interstitial H in loosely packed, low-density amorphous InGaZnO4 (4.75 g/cm³), mean over samples, Fermi level at the conduction band minimum, against ½H2 by HSE06 (relaxed in HSE06) (remark: a learned potential made the glass; not checked against measurements) → defect formation energy at the lowest-energy site, q = +1 -0.96 eV, formation energy at the most stable site in charge state -1 (hydride only at charge -1) 0.09 eV
H interstitial in amorphous In-Ga-O (In:Ga = 3:1), 180-atom sample no. 8, Fermi level at the conduction band minimum, against ½H2 by HSE06 (relaxed in HSE06) (remark: a learned potential made the glass; not checked against measurements; includes a lasting rearrangement of the glass) → minimum E_form over sites (q = -1, hydroxyl next to 2 trapped electrons) 0.00 eV
oxygen vacancy in amorphous gallium–zinc oxide (Ga:Zn atomic ratio 1:2), 156-atom sample no. 3, Fermi level at the conduction band minimum, against ½O2 by HSE06 (relaxed in HSE06) (remark: a learned potential made the glass; not checked against measurements) → defect formation energy at the lowest-energy site, q = +2 3.47 eV, defect formation energy at the lowest-energy site, q = 0 2.70 eV
interstitial H in amorphous In-Ga oxide (In:Ga = 1:2), 180-atom sample no. 2, Fermi level at the conduction band minimum, against ½H2 by HSE06 (relaxed in HSE06) (remark: a learned potential made the glass; not checked against measurements) → defect formation energy at the lowest-energy site, q = +1 -0.73 eV, formation energy at the most stable site in charge state -1 (hydride only at charge -1) 0.72 eV, minimum E_form over sites (q = -1, hydroxyl next to 2 trapped electrons) -0.16 eV
H interstitial in amorphous Ga-Zn-O (Ga:Zn = 2:1), 168-atom sample no. 7, Fermi level at the conduction band minimum, against ½H2 by HISS (remark: a learned potential made the glass; not checked against measurements; includes a lasting rearrangement of the glass) → minimum E_form over sites (q = -1, hydroxyl next to 2 trapped electrons) -0.21 eV
interstitial H in amorphous In-Ga-Zn oxide (In:Ga:Zn = 1:4:1), 174-atom sample no. 8, Fermi level at the conduction band minimum, against ½H2 by HSE06 (relaxed in HSE06) (remark: a learned potential made the glass; not checked against measurements; includes a lasting rearrangement of the glass) → minimum E_form over sites (q = -1, hydroxyl next to 2 trapped electrons) -0.20 eV